Calculated properties

4H-SiC in P63mc, Be on Si's site next to S on C's site, 4H polytype, charge +1, spin 1/2, on the hexagonal site of Si and the quasi-cubic site of C, about C1 symmetry, nucleus: C with 3 Si at 1.87 Å and 1 Be at 2.08 Å, with the most spin by DD-PBE0 on HSE06 geometries => isotropic ¹³C hyperfine coupling constant 36.7 MHz, dipolar ¹³C hyperfine coupling constant T (A∥ = a_iso + 2T) 39.1 MHz, N↑ − N↓ in the atom's Voronoi cell 0.406 electrons